[optB86b-vdW on r2SCAN geometries] tungsten carbide [#187], dissolved Ge, chemical-potential range limited by precipitation of the pure elements or by vacancies forming spontaneously, without other compounds as competing phases (remark: not checked against measurements): W-rich equilibrium activation enthalpy of interstitial diffusion, with its most stable site as the zero of energy = 6.17 eV, C-rich equilibrium activation enthalpy of interstitial diffusion, with its most stable site as the zero of energy = 5.68 eV
[r2SCAN] titanium monosilicide [#62], dissolved V, chemical-potential range limited by precipitation of the pure elements or by vacancies forming spontaneously, without other compounds as competing phases (remark: not checked against measurements): Ti-rich equilibrium activation enthalpy of interstitial diffusion, with its most stable site as the zero of energy = 4.16 eV, Si-rich equilibrium activation enthalpy of interstitial diffusion, with its most stable site as the zero of energy = 5.77 eV
[RPBE on r2SCAN geometries] zirconium monocarbide [#225], dissolved Fe, chemical-potential range limited by precipitation of the pure elements or by vacancies forming spontaneously, without other compounds as competing phases (remark: not checked against measurements): Zr-rich equilibrium activation enthalpy of interstitial diffusion, with its most stable site as the zero of energy = 2.37 eV, C-rich equilibrium activation enthalpy of interstitial diffusion, with its most stable site as the zero of energy = 3.25 eV
[optB86b-vdW on r2SCAN geometries] titanium disilicide [#63], dissolved Nb, chemical-potential range limited by precipitation of the pure elements or by vacancies forming spontaneously, without other compounds as competing phases (remark: not checked against measurements): Ti-rich equilibrium activation enthalpy of interstitial diffusion, with its most stable site as the zero of energy = 6.03 eV, Si-rich equilibrium activation enthalpy of interstitial diffusion, with its most stable site as the zero of energy = 7.47 eV
[r2SCAN] dimolybdenum carbide [#60], dissolved Cr, chemical-potential range limited by precipitation of the pure elements or by vacancies forming spontaneously, without other compounds as competing phases (remark: not checked against measurements): Mo-rich equilibrium activation enthalpy of interstitial diffusion, with its most stable site as the zero of energy = 4.95 eV, C-rich equilibrium activation enthalpy of interstitial diffusion, with its most stable site as the zero of energy = 5.20 eV
[PBEsol on r2SCAN geometries] molybdenum monocarbide [#187], dissolved Mn, chemical-potential range limited by precipitation of the pure elements or by vacancies forming spontaneously, without other compounds as competing phases (remark: not checked against measurements): Mo-rich equilibrium activation enthalpy of interstitial diffusion, with its most stable site as the zero of energy = 6.21 eV, C-rich equilibrium activation enthalpy of interstitial diffusion, with its most stable site as the zero of energy = 6.66 eV
[r2SCAN] NbC [Fm-3m], dissolved Sb, rich limits set by the pure elements or spontaneous vacancies, ignoring other compounds (remark: not checked against measurements; this route is in doubt): Nb-rich equilibrium activation enthalpy of interstitial diffusion, with its most stable site as the zero of energy = 10.93 eV, C-rich equilibrium activation enthalpy of interstitial diffusion, with its most stable site as the zero of energy = 10.99 eV
[PBEsol on r2SCAN geometries] niobium disilicide [#180], dissolved In, chemical-potential range limited by precipitation of the pure elements or by vacancies forming spontaneously, without other compounds as competing phases (remark: not checked against measurements): Nb-rich equilibrium activation enthalpy of interstitial diffusion, with its most stable site as the zero of energy = 5.79 eV, Si-rich equilibrium activation enthalpy of interstitial diffusion, with its most stable site as the zero of energy = 4.80 eV
[optB86b-vdW on r2SCAN geometries] tantalum monocarbide [#225], dissolved Fe, chemical-potential range limited by precipitation of the pure elements or by vacancies forming spontaneously, without other compounds as competing phases (remark: not checked against measurements): Ta-rich equilibrium activation enthalpy of interstitial diffusion, with its most stable site as the zero of energy = 4.94 eV, C-rich equilibrium activation enthalpy of interstitial diffusion, with its most stable site as the zero of energy = 5.54 eV